Computed values

At the DFT-PBEsol level, Ce substituting for V in VPd3 (space group Pm-3m) (1 in 8) shows a D(E) averaged from about 0.4 eV below to about 0.4 eV above E_F of 1.123 states/eV per atom, a spin polarization near the Fermi level of 57.47 %, a total magnetization of the cell of 8.452 Bohr magnetons and a maximum spin magnetic moment on a single atom of 1.414 Bohr magnetons.

According to DFT-r2SCAN, Ba substituting for Sr in Sr2TiAlO6 (space group Fm-3m) (1 in 8) has a D(E) averaged from about 0.4 eV below to about 0.4 eV above E_F of 0.485 states/eV per atom.

According to MS2, D024 Pt₃Ti has a D(E) averaged from about 0.4 eV below to about 0.4 eV above E_F of 0.507 states/eV per atom.

According to DFT-HSE06, S at the N position (site 3 of 6) in trigonal Nb₃TiZr₂N₆ (space group P3m1, trigonal) (1 in 24) has a D(E) averaged from about 0.4 eV below to about 0.4 eV above E_F of 0.279 states/eV per atom.

At the DFT-PBEsol level, tetragonal CdScAlMg (space group I4/mmm, tetragonal) shows a D(E) averaged from about 0.4 eV below to about 0.4 eV above E_F of 0.451 states/eV per atom.

According to r²SCAN+rVV10, Nb substituting for Ta in Ta2Pt3S2Se8 (space group P-1) (1 in 4) has a D(E) averaged from about 0.4 eV below to about 0.4 eV above E_F of 0.276 states/eV per atom.

According to revTPSS, Zr3W3C5 (space group Cm) has a D(E) averaged from about 0.4 eV below to about 0.4 eV above E_F of 0.375 states/eV per atom.

According to TM, As at the P position in triclinic Ir₈BaP₄ (space group P1̄, triclinic) (1 in 8) has a D(E) averaged from about 0.4 eV below to about 0.4 eV above E_F of 0.426 states/eV per atom.